transition-state theory on optB88-vdW//r2SCAN+rVV10 predicts that the reaction Ru(PhEt)(Et-chd) → Ru(PhEt)* + Et-chd (Ru(PhEt)(Et-chd) = (1-ethyl-1,4-cyclohexadiene)(ethylbenzene)ruthenium) on wurtzite CoO(0001) with 5.7 bridging OH per nm² (a model of cobalt's native oxide) (1.40 nm² cell, gas at 10 Pa) (remark: r2SCAN+rVV10 missed its lab check on sticking probabilities; a lower path may exist; crowded by its periodic images; this method nearly closes the oxide's gap) has an Arrhenius activation energy of the reaction from the adsorbed state at 250 °C of 1.07 eV and a log k (base 10, k in s⁻¹) for the surface reaction from the adsorbed state at 250 °C of 3.4.
transition-state theory on rev-vdW-DF2//r2SCAN+rVV10 gives the reaction C6H6N* + H2 → aniline + H* at a full inhibitor layer of aniline (bound by aniline → C6H6N* + H*; 1.4 per nm²) on dried amorphous SiO2, with strained, exposed Si and 1.4 free OH per nm² (1.45 nm² cell, gas at 10 Pa) (remark: r2SCAN+rVV10 missed its lab check on layers' densities and losses; a higher saddle may lie on the way; a lower path may exist; one patch of a glass that a learned potential made; the slab has a lower form) an Arrhenius activation energy of the reaction from the adsorbed state at 250 °C of 2.29 eV, a log k (base 10, k in s⁻¹) for the surface reaction from the adsorbed state at 250 °C of -11.2, a lg(k_rev/s⁻¹), T = 250 °C of -3.7 and a log10 of the fraction of impinging molecules that react at 250 °C of -24.5.
transition-state theory on r2SCAN+rVV10 predicts that the reaction Cl* + aniline → NHPh* + HCl on chlorinated m-HfO2(-111) (2.3 terminal Cl/nm², 6.9 bridging Cl/nm²) (1.31 nm² cell, gas at 10 Pa) (remark: this method missed its lab check on sticking probabilities; a lower path may exist; includes the strain of a crowded layer; the saddle may be that of another motion) has an Arrhenius activation energy of the reaction from the adsorbed state at 250 °C of 1.50 eV, a log₁₀ of the Arrhenius prefactor for the surface reaction starting from the adsorbed state, in s⁻¹, at 250 °C of 11.3, a log k (base 10, k in s⁻¹) for the surface reaction from the adsorbed state at 250 °C of -3.1, a lg(k_rev/s⁻¹), T = 250 °C of 7.6 and a log10 of the fraction of impinging molecules that react at 250 °C of -15.0.
transition-state theory on r2SCAN+rVV10 gives the reaction Ru(chd)(CO)3 → Ru(chd)(CO)2* + CO* (Ru(chd)(CO)3 = tricarbonyl(1,3-cyclohexadiene)ruthenium) at a full inhibitor layer of trimethoxy(propyl)silane (bound by Si(nPr)(OMe)3 → SiC5H13O2* + CH3O*; 1.7 per nm²), less one molecule per cell, on pristine (100) surface of TiN (1.78 nm² cell, gas at 10 Pa) (remark: not checked against measurements; with estimated vibrations) an Arrhenius activation energy of the reaction from the adsorbed state at 250 °C of 0.75 eV, a log₁₀ of the Arrhenius prefactor for the surface reaction starting from the adsorbed state, in s⁻¹, at 250 °C of 13.1, a log k (base 10, k in s⁻¹) for the surface reaction from the adsorbed state at 250 °C of 5.9, a lg(k_rev/s⁻¹), T = 250 °C of 8.1 and a base-10 logarithm of the per-site forward rate in s⁻¹ at 250 °C, assuming no reverse reaction of 0.7.
transition-state theory on r2SCAN+rVV10 predicts that the reaction Ru(chd)(CO)3 → Ru(chd)(CO)2* + CO* (Ru(chd)(CO)3 = tricarbonyl(1,3-cyclohexadiene)ruthenium) at a full inhibitor layer of acetylacetone (enol) (bound by Hacac → C5H7O2* + ½ H2; 2.7 per nm²), less one molecule per cell, on bare Cu(111) (1.48 nm² cell, gas at 10 Pa) (remark: not checked against measurements; the inhibitors move aside, over an unknown barrier; with estimated vibrations) has an Arrhenius activation energy of the reaction from the adsorbed state at 250 °C of 0.52 eV, a log₁₀ of the Arrhenius prefactor for the surface reaction starting from the adsorbed state, in s⁻¹, at 250 °C of 11.5, a log k (base 10, k in s⁻¹) for the surface reaction from the adsorbed state at 250 °C of 6.5, a lg(k_rev/s⁻¹), T = 250 °C of 4.7 and a base-10 logarithm of the per-site forward rate in s⁻¹ at 250 °C, assuming no reverse reaction of 4.1.
transition-state theory on HSE06-D3(BJ)//r2SCAN+rVV10 predicts that the reaction Si-H* + RuO4 → Si-(RuO4·H)* on Si(110), with one H on each top Si atom (1.25 nm² cell, gas at 10 Pa) (remark: r2SCAN+rVV10 missed its lab check on sticking probabilities; a lower path may exist; a lower, reacted state exists; an electron probably moves on adsorption) has an Arrhenius activation energy of the reaction from the adsorbed state at 250 °C of 0.12 eV and a log k (base 10, k in s⁻¹) for the surface reaction from the adsorbed state at 250 °C of 10.8.
transition-state theory on rev-vdW-DF2//r2SCAN+rVV10 gives the reaction C2H5S* + H2 → C2H6S + H* at a full inhibitor layer of diethyl sulfide (bound by Et2S → C2H5S* + C2H5*; 2.5 per nm²) on pristine Ru(0001) (1.57 nm² cell, gas at 10 Pa) (remark: r2SCAN+rVV10 missed its lab check on layers' densities and losses; a bond of the adsorbed molecule is much longer than in the gas; the reference surface relaxed to a lower form) an Arrhenius activation energy of the reaction from the adsorbed state at 250 °C of 1.24 eV and a log k (base 10, k in s⁻¹) for the surface reaction from the adsorbed state at 250 °C of 0.5.
transition-state theory on r2SCAN+rVV10 predicts that the reaction MoO2Br2 → MoO2Br* + Br* at a full inhibitor layer of butanethiol (bound by BuSH → C4H9S* + ½ H2; 5.9 per nm²) on pristine Mo(110) (1.54 nm² cell, gas at 10 Pa) (remark: not checked against measurements; from a constrained structure, not a true saddle; the adsorbed precursor is ionized, so this holds only at about one per cell; the inhibitors move aside, over an unknown barrier; the top may be a constrained point on the way into the layer; with estimated vibrations) has an Arrhenius activation energy of the reaction from the adsorbed state at 400 °C of 1.86 eV and a log k (base 10, k in s⁻¹) for the surface reaction from the adsorbed state at 400 °C of -1.8.
transition-state theory on optB88-vdW//r2SCAN+rVV10 predicts that the reaction Ru(tmm)(CO)3 → C7H5O3Ru* + H* (by C-H scission, on the surface's metal atoms; Ru(tmm)(CO)3 = tricarbonyl(trimethylenemethane)ruthenium) on O-precovered W(110) (θ = 0.5 ML, threefold hollows, 2×1 structure) (1.13 nm² cell, gas at 10 Pa) (remark: r2SCAN+rVV10 missed its lab check on sticking probabilities; a bond of the adsorbed molecule is much longer than in the gas; a lower, reacted state exists; a structure isn't fully relaxed; the saddle may be that of another motion) has an Arrhenius activation energy of the reaction from the adsorbed state at 250 °C of 0.85 eV and a log k (base 10, k in s⁻¹) for the surface reaction from the adsorbed state at 250 °C of 6.5.
transition-state theory on optB88-vdW//r2SCAN+rVV10 predicts that the reaction Hf(NMe2)4 → C8H23HfN4* + H* (by C-H scission; Hf(NMe2)4 = tetrakis(dimethylamido)hafnium) at a full inhibitor layer of acetic acid (bound by AcOH → C2H3O2* + H*; 3.2 per nm²), less one molecule per cell, on bare C54-TiSi2(001) slab (1.57 nm² cell, gas at 10 Pa) (remark: not checked against measurements; the slab has a lower form; with estimated vibrations) has an Arrhenius activation energy of the reaction from the adsorbed state at 250 °C of 1.55 eV, a log k (base 10, k in s⁻¹) for the surface reaction from the adsorbed state at 250 °C of -1.8, a lg(k_rev/s⁻¹), T = 250 °C of 11.8 and a log10 of the fraction of impinging molecules that react at 250 °C of -4.7.
transition-state theory on rev-vdW-DF2//r2SCAN+rVV10 gives the reaction Hf(NMe2)4 → C8H23HfN4* + H* (by C-H scission; Hf(NMe2)4 = tetrakis(dimethylamido)hafnium) at a full inhibitor layer of butanethiol (bound by BuSH → C4H9S* + H*; 3.6 per nm²), less one molecule per cell, on bare CoSi2(111), ending in a Si-Co-Si trilayer (1.10 nm² cell, gas at 10 Pa) (remark: not checked against measurements; with estimated vibrations) an Arrhenius activation energy of the reaction from the adsorbed state at 250 °C of 1.37 eV, a log k (base 10, k in s⁻¹) for the surface reaction from the adsorbed state at 250 °C of -6.8 and a log10 of the fraction of impinging molecules that react at 250 °C of -17.4.
transition-state theory on rev-vdW-DF2//r2SCAN+rVV10 gives the reaction [C6H5N]H* + Hf(NMe2)4 → [C6H5N]Hf(NMe2)3* + HNMe2 (Hf(NMe2)4 = tetrakis(dimethylamido)hafnium) at a full inhibitor layer of aniline (bound by aniline → C6H6N* + H*; 2.7 per nm²) on clean NiSi(010) (Pnma setting, b the shortest axis) (1.13 nm² cell, gas at 10 Pa) (remark: not checked against measurements; an unconfirmed saddle; other bonds change too; the slab has a lower form; with estimated vibrations) an Arrhenius activation energy of the reaction from the adsorbed state at 250 °C of 1.35 eV, a log k (base 10, k in s⁻¹) for the surface reaction from the adsorbed state at 250 °C of -4.8, a lg(k_rev/s⁻¹), T = 250 °C of 4.6 and a log10 of the fraction of impinging molecules that react at 250 °C of -16.0.
transition-state theory on rev-vdW-DF2//r2SCAN+rVV10 gives the reaction Ru(PhEt)(Et-chd) → Ru(Et-chd)* + PhEt* (Ru(PhEt)(Et-chd) = (1-ethyl-1,4-cyclohexadiene)(ethylbenzene)ruthenium) on pristine Co(0001) (1.47 nm² cell, gas at 10 Pa) (remark: this method missed its lab check on sticking probabilities; from a constrained structure, not a true saddle; the adsorbed molecule has a nearly broken bond; with estimated vibrations) an Arrhenius activation energy of the reaction from the adsorbed state at 250 °C of 0.44 eV and a log k (base 10, k in s⁻¹) for the surface reaction from the adsorbed state at 250 °C of 10.5.
transition-state theory on HSE06-D3(BJ)//r2SCAN+rVV10 gives the reaction Ge-H* + MoCl5 → Ge-MoCl4* + HCl on Ge(100)-(2×1) with two H per dimer, one on each dimer atom (1.28 nm² cell, gas at 10 Pa) (remark: r2SCAN+rVV10 missed its lab check on sticking probabilities; an electron probably moves on adsorption; its electronic state is in doubt) an Arrhenius activation energy of the reaction from the adsorbed state at 250 °C of 0.41 eV and a log k (base 10, k in s⁻¹) for the surface reaction from the adsorbed state at 250 °C of 9.4.
transition-state theory on HSE06-D3(BJ)//r2SCAN+rVV10 gives the reaction MoF5* + H2 → MoHF4* + HF on Cu2O(100) terminated by 5.6 bridging OH per nm² (native Cu oxide model) with the chemisorbed product of MoF6 at O-H*, namely O-MoF5*, after HF is eliminated (1.43 nm² cell, gas at 10 Pa) (remark: not checked against measurements; a lower path may exist; a spin crossing wasn't calculated; its electronic state is in doubt; the precursor's own reaction is doubtful; the saddle covers only part of the step) an Arrhenius activation energy of the reaction from the adsorbed state at 250 °C of 1.10 eV, a log k (base 10, k in s⁻¹) for the surface reaction from the adsorbed state at 250 °C of 0.2, a lg(k_rev/s⁻¹), T = 250 °C of 11.8 and a log10 of the fraction of impinging molecules that react at 250 °C of -12.9.
transition-state theory on rev-vdW-DF2//r2SCAN+rVV10 predicts that the reaction RuCpEt(CO)2 → Ru(C5H5)(CO)2* + Et* (RuCpEt(CO)2 = dicarbonyl(cyclopentadienyl)(ethyl)ruthenium) on distorted bare cubic TaN(100) surface (1.54 nm² cell, gas at 10 Pa) (remark: this method missed its lab check on sticking probabilities; a structure isn't fully relaxed; its electronic state is in doubt; the ideal slab's distortion is peculiar to this cell) has an Arrhenius activation energy of the reaction from the adsorbed state at 250 °C of 0.56 eV, a log k (base 10, k in s⁻¹) for the surface reaction from the adsorbed state at 250 °C of 7.8, a lg(k_rev/s⁻¹), T = 250 °C of -2.2 and a log10 of the fraction of impinging molecules that react at 250 °C of 0.0.